Calculated properties

gaseous InMe(tBu), name: (tert-butyl)(methyl)indium by PBE0-D3(BJ)//ωB97X-D3(BJ) (remark: not checked against measurements) -> IP_vert 6.52 eV, adiabatic ionization energy (AIE) 5.64 eV, electron affinity at the fixed neutral geometry 0.89 eV, EA (adiabatic) 1.27 eV, vertical detachment energy (VDE) of the anion 1.45 eV
gaseous SbHF⁻, singlet, anion of: fluorohydridoantimony by ωB97X-D3(BJ) -> ZPE 0.185 eV
Cu2O(100) with 5.6 bridging OH/nm² (model of native copper oxide), reaction Mo(C6H6)2 → Mo(C6H6)* + C6H6, 1.43 nm² surface unit cell, gas-phase pressure of 10 Pa by transition-state theory on rev-vdW-DF2//r²SCAN+rVV10 (remark: this method missed its lab check on sticking probabilities; a higher saddle may lie on the way; a lower path may exist; an unconfirmed saddle; its electronic state is in doubt; with estimated vibrations) -> Arrhenius parameter E_a for the rate constant from the adsorbed state at 250 °C 1.58 eV, log k (base 10, k in s⁻¹) for the surface reaction from the adsorbed state at 250 °C -1.7
TiC (Fm-3m), cleavage on the (110) plane, cut between atomic planes 1.53 Å apart, with Ti and C outermost on both sides by RPBE on rescaled r²SCAN geometries (remark: not checked against measurements) -> relaxed work of separation W_sep in the 1×1 surface cell (both surfaces combined) 6.70 J/m², rigid W_sep (both faces together, unrelaxed) 7.32 J/m², ideal cleavage strength (rigid separation, estimated at the opening where the r2SCAN stress peaks) 48.1 GPa
Rh(111): AlH(acac)* -> AlH* + acac*, acac: acetylacetonate by rev-vdW-DF2 (remark: this method missed its lab check) -> reaction barrier measured from the adsorbed reactant 1.68 eV
cubic ScAl (Pm-3m), substitutional Al on the Sc sublattice paired with a single Sc vacancy by PBEsol (remark: the same calculation in r2SCAN missed its lab check on diffusion in compounds) -> E_f,eff (300 °C, stoichiometric composition) 1.53 eV
β-Si3N4 (P63/m), C on N's site next to C on Si's site, charge 0, spin 1/2, on the N site with 3 Si at a mean 1.73 Å, about Cs symmetry, nucleus: Si with 3 N at 1.72 to 1.75 Å and 1 C at 1.86 Å, 1.86 Å from the atom with the most spin by DD-PBE0 on HSE06 geometries -> site spin magnetisation (Voronoi-cell integration) 0.018 electrons
intermediate formed during Ga–O scission of the Ga2O3 model cluster Ga(OH)2(H2O)-OGa(OH)2(H2O) by aqueous HF, 3 further explicit waters, etchant at 1 mol/L, a path on which the metal first binds the new group; at this point: with the bond whole and a new group other than water on the metal by B3LYP-D4/C-PCM -> d(Ga–O) for the bond to the leaving group 1.896 angstrom, new Ga–F bond length 1.826 angstrom, angle subtended at the central atom by the added group and the leaving group 104 °
monoclinic P21/c phase of Hf0.5Zr0.5O2 with 6.25 cat.% Si and an uncompensated O-vacancy site fraction of 1.56%, fully relaxed Hf15Zr15Si2O63 supercell, one special quasi-random structure by PBEsol (remark: not checked against measurements) -> orientationally averaged static dielectric constant, clamped cell 19.3, average ion-clamped dielectric constant ε_∞ 5.14, lowest principal static κ at fixed strain 16.6, intermediate principal clamped static permittivity ε^S 19.6, greatest principal value of the static relative permittivity tensor at zero strain change 21.9
gas-phase dissociative electron attachment e⁻ + InEt2(hmds) → InEt2⁻ + hmds, hmds: bis(trimethylsilyl)amido by r²SCAN-D4//ωB97X-D3(BJ) (remark: not checked against measurements) -> thermochemical threshold at 0 K 2.17 eV
free-standing (001) slab of monoclinic (P21/c) Hf0.5Zr0.5O2 with 4 cation layers, Hf and Zr planes interleaved one by one, at the film's relaxed in-plane lattice constants, as-cut reference areas, both faces bare by r²SCAN+rVV10 (remark: not checked against measurements; the film left that phase as it relaxed, and what it became depends on the search) -> mean bond distance from surface O to its 2 nearest-neighbor cations 1.97 angstrom, Bader partial charge averaged over surface oxygen atoms bridging 2 cations -1.24 e, mean bond distance from surface O to its 4 nearest-neighbor cations 2.22 angstrom, Bader partial charge averaged over surface oxygen atoms bridging 4 cations -1.37 e
Si(100)-(2×1):H,OH with one of each on every dimer and all OH along the same edge of the row, C atom (in C7H6O; bonded to H, O and C, and to Si of the surface) of reacted benzaldehyde (inserted into a surface Si-Si bond), adsorbed at an areal density of 0.85/nm² by PBEsol ΔSCF on r²SCAN+rVV10 geometries (remark: its lab check passed, but had no case like this; other products may be lower) -> carbon 1s ionisation energy referred to the adsorbate-free surface's vacuum level after calibration against a single measured line 290.19 eV
low-density a-InGaZnO4 (ρ = 5.53 g/cm³), O atom (bonded to 2 In and 2 Zn at 2.04 to 2.19 Å), quenched structure 3, no defects by HSE06 on r²SCAN geometries (remark: such values missed their lab check; a learned potential made the glass) -> nuclear quadrupole coupling constant C_Q of ¹⁷O 3.22 MHz
outward diffusion of N at the Mo(111) surface, 1.9 N atoms/nm², from its most stable site 2.15 to 4.3 Å deep to that up to 2.15 Å deep by rev-vdW-DF2 + harmonic transition-state theory -> log₁₀(k/s⁻¹) at 200 °C 0.5, log₁₀(k/s⁻¹) at 300 °C 2.7, log₁₀(k/s⁻¹) at 400 °C 4.2
amorphous HfO2 with 6.7 OH per nm², reaction O-H* + Hf(NEtMe)4 → O-Hf(NEtMe)3* + HNEtMe (Hf(NEtMe)4 = tetrakis(ethylmethylamido)hafnium) at a full inhibitor layer of bis(dimethylamino)dimethylsilane (bound by SiMe2(NMe2)2 + H* → SiC4H12N* + C2H7N; 1.7 per nm²), 1.19 nm² cell, gas at 10 Pa by transition-state theory on HSE06-D3(BJ)//r²SCAN+rVV10 (remark: not checked against measurements; a surface atom is drawn up, over an unknown barrier; an unconfirmed saddle; one patch of a glass that a learned potential made; with estimated vibrations) -> log10 of the net turnover frequency in s⁻¹ at 150 °C, neglecting competing reactions -14.2, log10 of the net turnover frequency in s⁻¹ at 250 °C, neglecting competing reactions -12.6, log10 of the net turnover frequency in s⁻¹ at 350 °C, neglecting competing reactions -11.4
Ru(0001)/a-TaN/Ru(0001) sandwich with a roughly 5 Å melt-quenched TaN layer between hcp Ru electrodes, minimum-energy sample out of 3 small ones, bottom layer first, close-packed directions ∥ by PBEsol + Landauer transport (remark: the same calculation in r2SCAN missed its lab check on sharp joins of pure metals; a learned potential made the glass) -> RA 2.35 fΩ m², average probability of electron reflection 79.8 %, conductance per area from the Landauer formula 0.3397 ×10¹⁵ S/m²